DFT results

ditellurium iodide (space group C2/m), +6.75% [001]/[010] shear strain / LC-ωPBE / calculated band gap 5.37 eV [lab value: unstrained Te2I (phase not stated): band gap 0.69 eV (single crystal, thermal gap from conductivity, electrical conductivity vs temperature)]
TlC4O2F2 (space group P-1), uniaxial strain ∥ [010]: -0.75% / B3PW91 / calculated band gap 4.33 eV
CaInBr3 (space group R3m), using the CaInCl3 cell parameters / DFT-HSE06 / calculated band gap 4.28 eV
C4H8Cl2N8Zn (space group P21/c) / DD-RSH-CAM / calculated band gap 8.01 eV
NaKMg2BiSb (space group Aem2) / evGW0@PBEsol / calculated band gap 0.94 eV
C3H6N8O (space group P21/c), at 4 GPa / HSE06+D3(BJ) / calculated band gap 4.03 eV
SrCdYTaO6 (space group F-43m) / PBEsol+U / calculated band gap 2.04 eV
SnHg5Se5Te (space group P2/m), external pressure of 3 GPa / DFT-r2SCAN / calculated band gap 0.00 eV
beta-gallium monosulfide, external pressure of 2 GPa / vdW-DF2 / calculated band gap 1.56 eV [lab value: GaS (P63/mmc) at ambient pressure: band gap 2.5 eV]
Sn2GeTe3 (space group C2/c) / B3PW91 / calculated band gap 0.73 eV
HfPd4Al3 (space group R-3m) / DFT (LDA) / calculated band gap 0.00 eV
Sc2HfN3 (space group P-3m1) / DFT-HSE06 / calculated band gap 0.00 eV
CsRb3Cu2Sn2 (space group Pm) / mTASK / calculated band gap 0.00 eV
LiLa2O3H (space group Immm) / DD-RSH-CAM / calculated band gap 3.83 eV
RaMnSO6 (space group P312), external pressure of 6 GPa / DFT-HSE06 / calculated band gap 3.72 eV
MnBiO (space group R-3m) / PBEsol+DMFT / calculated band gap 0.00 eV
MnS (space group R-3m) / DFT (LDA) / calculated band gap 0.52 eV
BaPdS2 (space group Cmcm), -1% biaxial strain in the (001) plane / PBE0 / calculated band gap 2.24 eV
TiZrSnS6 (space group R3), using the TiVSnS6 cell parameters / DFT-HSE06 / calculated band gap 1.05 eV
Rb2TeCl4Br2 (space group I4/mmm), uniaxial ε_[110] = +1.6%, ε⊥ = 0 / RS-DDH / calculated band gap 3.91 eV
C10H6F6N2O2 (space group P-1) / r2SCAN+D4 / calculated band gap 3.34 eV
lutetium sesquisulfide (space group R-3m) / HSE06+D3 / calculated band gap 3.13 eV [lab value: Lu2S3 (corundum, R-3c): band gap 3.18 eV]
ZrNi2Si2 (space group I4/mmm), -1% biaxial strain in the (001) plane / vdW-DF / calculated band gap 0.00 eV
Nb2CoAl4 (space group Cm), FM spin arrangement / MS1 / calculated band gap 0.00 eV